Computed values

When the reaction SiH3N(CH3)2* → SiH2N(CH3)2* + H* on Si-terminated MnP-type RhSi(011) (axes b < a < c) precovered with 3.8 CH2CHCH2 per nm² (slab area 1.58 × 10⁻¹⁴ cm² per cell) is calculated with harmonic transition-state theory on optB88-vdW//rev-vdW-DF2 (remark: the same calculation in rev-vdW-DF2 missed its lab check on clean surfaces' barriers; the layer has a lower arrangement that the search missed; the layer rearranges into a higher form than its reference, and a lower one may exist; any barrier to entering the layer is left out; may be too fast, as any rise to the separated fragments isn't counted), the log10 of the reactive sticking coefficient at 300 °C, neglecting site blocking by the layer is -0.2.
We ran HSE06 on r2SCAN geometries on an O atom (bonded to 1 In and 3 Zn at 1.95 to 2.51 Å) in a-In-Zn-O (cation ratio In:Zn = 1:2) (pristine structure from quench run 6) (remark: such values missed their lab check; a learned potential made the glass) and found that its nuclear quadrupole coupling constant C_Q of ¹⁷O is 4.81 MHz.
When the Si(OH)3-N(CH3)SiH3 cluster model of SiCN at the third transition state of silicon–nitrogen bond scission by OH⁻ in water (3 further explicit waters, etchant at 1 mol/L, associative path; at this point: Si-N breaks) is calculated with B3LYP-D4/C-PCM, the Si-N bond distance (bond to the leaving group) is 2.350 Å and the unsigned wavenumber of the imaginary mode is 155 cm^-1.
We ran rev-vdW-DF2 on r2SCAN+rVV10 geometries on the reaction P=O + HCl → P(Cl)-OH of one molecule with one P=O bond in phosphosilicate glass with one P to eight Si (modelled as Si32P4O74) (at one 1.45 Å bond picked for a low transition state and for a low product, with the attacked P bonded to 4 O, and the double bond's O to 1 P) (remark: the same calculation in r2SCAN+rVV10 missed its lab check on reaction energies; the glass is a bond-switching model) and found that its energy of the product minus that of the free molecule plus the empty glass is 0.65 eV.
When a Zn atom (bonded to 4 O at 1.95 to 2.03 Å) in a-In-Zn-O (cation ratio In:Zn = 1:3) (pristine structure from quench run 5) is calculated with HSE06 on r2SCAN geometries (remark: such values missed their lab check; a learned potential made the glass; the sign means little, as η is near 1), the nuclear quadrupole coupling constant C_Q of ⁶⁷Zn is -13.8 MHz.
When the aqueous oxidation of the Si-Si bond of SiF3-SiH2BH3⁻ (a cluster model of boron-doped silicon) by peracetic acid (reactants plus 3 explicit H2O, etchant conc. 1 M, multistep oxidative route) is calculated with PBE0-D3(BJ)/SMD//B3LYP-D4 (remark: this method missed its lab check; the change with temperature is unreliable), the base-10 logarithm of the per-bond Eyring rate in s⁻¹ at 80 °C and an etchant concentration of 1 mol L⁻¹ is 2.9.
We ran LAK on r2SCAN geometries on CdTe (F-43m) with As on 6.25% of the Te sites (9.0×10²⁰ cm⁻³) (periodic array of neutral dopants, at the undoped r2SCAN+rVV10 lattice, no spin-orbit coupling) (remark: the same calculation in HSE06 missed its lab check) and found that its blue shift of the absorption edge is 0.250 eV, its hole optical effective mass is 0.640 m_e and its ħω_p is 1.39 eV.
When the elementary step TiF4* → TiF3* + F* on the F-precovered (15.0 per nm²) Al-terminated Al3Ti(110) surface (slab area 1.4 × 10⁻¹⁴ cm² per cell) is calculated with optB88-vdW//rev-vdW-DF2 (remark: the same calculation in rev-vdW-DF2 missed its lab check on clean surfaces' barriers; the surface itself rearranges; an adsorbed state may be short-lived; the layer has a lower arrangement that the search missed; the layer rearranges into a higher form than its reference, and a lower one may exist; may include a further rebuilding of the surface; a lower path, on which other bonds change too, may exist; only an estimate, as no saddle converged), the activation energy (Ea) relative to the adsorbed reactant state is 2.35 eV.
When an O atom (bonded to 3 Ga; 2.68 Å from the defect) (the lower in shift of 2 such) at an O vacancy holding one H (charge +1; as H on metal; the missing O was bonded to 1 In and 2 Ga; nearest metals Ga at 1.8 Å, Ga at 1.9 Å, In at 2.4 Å, Ga at 3.2 Å and Ga at 3.5 Å) in amorphous In-Ga-Zn oxide (In:Ga:Zn = 1:4:1) is calculated with r2SCAN (remark: not checked against measurements; a learned potential made the glass; without the cell's charged background, about 0.2 eV higher per unit of positive charge; with the core hole its sign may differ), the ΔEB(O 1s, initial state) with respect to the pristine-film O average is 0.62 eV and the initial-state chemical shift of the O 1s XPS binding energy from the same atom's defect-free value is 0.27 eV.
We ran r2SCAN on interstitial Li in zinc-blende GaP in F-43m and found that its Bader charge on Li for defect charge state q = +1 is 0.86 e.
We ran r2SCAN+rVV10 on the band of the bend of CH bonded to two C and Ru (mixed with the C-C stretch of CH2 bonded to two C; the 7th highest in wavenumber of 7 such; 3 modes per cell) at the reacting site after the step Ru(chd)(CO)3 → Ru(chd)(CO)2* + CO (chd = 1,3-cyclohexadiene) on hydroxylated alpha-Al2O3 (0001) carrying 15.3 × 10¹⁴ bridging OH/cm² (computational cell 1.4 nm² in area) (remark: not checked against measurements; the product may have lower forms) and found that its integrated IR absorption intensity per cell, polarised along the surface normal is 5.8 km/mol.
When defect complex of an oxygen vacancy and an added fluorine atom near the a-Al2O3/a-SiO2 heterointerface (0.5 angstroms inside the Al2O3 (amorphous) from interface 2) is calculated with TASK (remark: one site in one model; the same calculation in HSE06 missed its lab check), the +1/-1 trap level above the valence band edge of amorphous Al2O3 is 4.40 eV.
When the reaction Si3H8* → SiH3SiH2SiH2* + H* on Co/Si-terminated CoSi(100) precovered with 1.9 (Cp) per nm² (1.56 nm² cell) is calculated with harmonic transition-state theory on rev-vdW-DF2 (remark: this method missed its lab check on clean surfaces' barriers), the log10 of the reactive sticking coefficient at 300 °C, neglecting site blocking by the layer is 0.0.
We ran PBEsol on Ho-substituted m-phase ZrO2 (P21/c) with a Ho cation fraction of 18.8% and a compensating O-vacancy fraction of 4.69% (unstressed, disorder represented by a single Zr26Ho6O61 quasirandom cell) (remark: not checked against measurements; 4f levels left out) and found that its computed energy band gap (counting any defect levels) is 3.58 eV.
When a lone Co adatom on the Pt-alloyed Cu(111) surface, with Pt in 25% of top-layer sites is calculated with RPBE (remark: not checked against measurements; the added element's arrangement is assumed), the adatom migration barrier for hopping in the most favorable direction is 0.244 eV.
We ran HSE06-D3(BJ)//r2SCAN+rVV10 on the reaction C3H8(g) → CH(CH3)2* + H* (dissociative adsorption; CH(CH3)2 goes to the In adatom and H to the In rest atom) at an adatom and the nearest rest atom (bare In and bare In) on clean In-adatom InN(0001)-(2×2) surface (slab model with a 1.30 nm² lateral cell) (remark: not checked against measurements) and found that its reaction energy relative to the separated reactants is -0.17 eV.
We ran RPBE//rev-vdW-DF2 on the Al(CH3)3/IrAl(110) adsorption system (Al/Ir-terminated, 7.8 CH3/nm² preadsorbed) (slab area 1.02 × 10⁻¹⁴ cm² per cell) (remark: a rough estimate, and no saddle; the path's top lies elsewhere) and found that its energy barrier for the molecule to penetrate the adlayer, relative to the gas phase is 3.64 eV.
We ran r2SCAN on Hf on Ga's site in Ga7AlAs8 in F-43m (an ordered alloy, on the 24g site with 4 As neighbours at a mean 2.46 Å) and found that its no. of unpaired electrons for defect charge +1 is 0.0, its no. of unpaired electrons for defect charge 0 is 1 and its local magnetic moment on the Hf atom in charge state 0, within its PAW sphere is 0.45 μ_B.
When a complex of Y at the La position and Al at the La position in hexagonal lanthanum oxide in P-3m1 (charge 0, C1 but nearly Cs symmetry, local vibrational mode: the highest of 4, mainly a stretch of O-Al) is calculated with r2SCAN, the fraction of the mode's kinetic energy localized on the defect's Al atom is 0.43, the squared amplitude of the normalised mass-weighted eigenvector on one O atom at a distance of 1.78 Å from the defect Al is 0.39, the proportion of the vibrational mode's kinetic energy carried by an O neighbour 1.80 Å away from the Al of the defect (greater share of 2 such neighbours) is 0.04, the fraction of the mode's kinetic energy on an O atom 1.80 Å from the defect's Al (smaller fraction of 2 such atoms) is 0.04, the squared amplitude of the normalised mass-weighted eigenvector on one O atom at a distance of 1.81 Å from the defect Al is 0.04 and the angle between the c axis and the displacement of the defect Al atom is 65 °.
We ran HSE06 on r2SCAN geometries on an In atom (bonded to 5 O; 3.70 Å from the defect) at interstitial H (charge +1; as a hydroxyl; nearest metals Ga at 2.5 Å, Ga at 2.5 Å, Ga at 3.3 Å, Zn at 3.4 Å and Ga at 3.5 Å) in amorphous In-Ga-Zn oxide (In:Ga:Zn = 1:3:2) (remark: such values missed their lab check, which had only other elements; a learned potential made the glass) and found that its ¹¹⁵In quadrupole coupling C_Q (eQV_zz/h) is -320 MHz.
We ran r2SCAN on zirconia in P42/nmc (tetragonal structure, uniaxial tension along [110], other stresses relaxed) (remark: past the first instability in r2SCAN) and found that its Zr-O bond length (most elongated bond of this type) under a tensile strain of 50% is 3.277 Å, its Zr-O bond length (most elongated bond of this type) under a tensile strain of 52.5% is 3.302 Å and its Zr-O bond length (most elongated bond of this type) under a tensile strain of 55% is 3.305 Å.
When the reaction Rh(CH2CHCHCH2)(Cp)* + O* → Rh(cyclo[CCHCHCHCH])(CH2CHCHCH2)* + OH* on Rh(211) precovered with 7.9 O per nm² (slab area 1.78 × 10⁻¹⁴ cm² per cell) is calculated with harmonic transition-state theory on optB88-vdW//rev-vdW-DF2 (remark: the same calculation in rev-vdW-DF2 missed its lab check on clean surfaces' barriers; the layer rearranges into a higher form than its reference, and a lower one may exist; the barrier may be too high, as the path starts above the reactants' lowest state; the surface itself rearranges; may be too fast, as any rise to the separated fragments isn't counted), the log10 k_fwd (s⁻¹ per site, unit coverages) at 200 °C is -5.6, the log10 k_fwd (s⁻¹ per site, unit coverages) at 300 °C is -2.3 and the log10 k_fwd (s⁻¹ per site, unit coverages) at 400 °C is 0.0.
When a W atom (bonded to O and 4 Cl, and to N of the surface) of intact adsorbed WOCl4 on bare TiN(100) (coverage 0.86 per nm²) is calculated with RPBE ΔSCF on r2SCAN+rVV10 geometries (remark: not checked against measurements; less sure for a transition metal in a compound), the ΔBE(W 4f7/2) vs. W bonded to O and 4 Cl in WOCl4(g) (adsorbate-free surface work function added) is -6.89 eV.
When the reaction Ga* + 3 HCl(g) + DME(g) → Ga vacancy holding 3 H + GaCl3(DME)(g) (DME = 1,2-dimethoxyethane) at a top Ga atom (originally bonded to 3 O) on bare β-Ga2O3(010) (1.37 nm² cell) is calculated with rev-vdW-DF2//r2SCAN+rVV10 (remark: not checked against measurements; the surface is metastable, as it has a lower form), the overall reaction energy per removed atom is -4.65 eV.